With r2SCAN with spin–orbit coupling, we obtain for YNi2B2C in I4/mmm (r²SCAN geometry) a resistivity–mean free path product for transport along a, constant-λ approximation of 9.36 ×10⁻¹⁶ Ω m², a resistivity–mean free path product for transport along c, constant-λ approximation of 11.8 ×10⁻¹⁶ Ω m² and a resistivity scaling figure of merit ρλ (constant-λ approximation, from orientation-averaged σ) of 10.1 ×10⁻¹⁶ Ω m².
With LAK, we obtain for Pd5SnP in P4/mmm (r²SCAN geometry) a resistivity–mean free path product for transport along a, constant-λ approximation of 13.5 ×10⁻¹⁶ Ω m², a resistivity–mean free path product for transport along c, constant-λ approximation of 14.1 ×10⁻¹⁶ Ω m² and a resistivity scaling figure of merit ρλ (constant-λ approximation, from orientation-averaged σ) of 13.7 ×10⁻¹⁶ Ω m².
With DFT-r2SCAN, we obtain for HfP2 in Pnma (crystal structure from r2SCAN, cell edges b, a, c in order of increasing length) a resistivity–mean free path product for transport along a, constant-λ approximation of 41.7 ×10⁻¹⁶ Ω m², a ρλ along the b axis at constant λ of 59.5 ×10⁻¹⁶ Ω m², a resistivity–mean free path product for transport along c, constant-λ approximation of 108 ×10⁻¹⁶ Ω m² and a resistivity scaling figure of merit ρλ (constant-λ approximation, from orientation-averaged σ) of 59.9 ×10⁻¹⁶ Ω m².
With DFT-HSE06, we obtain for Mo2N in I41/amd (r²SCAN geometry) (remark: the lattice has imaginary phonons at 295 K in one or more functionals) a resistivity–mean free path product for transport along a, constant-λ approximation of 8.22 ×10⁻¹⁶ Ω m², a resistivity–mean free path product for transport along c, constant-λ approximation of 8.99 ×10⁻¹⁶ Ω m² and a resistivity scaling figure of merit ρλ (constant-λ approximation, from orientation-averaged σ) of 8.46 ×10⁻¹⁶ Ω m².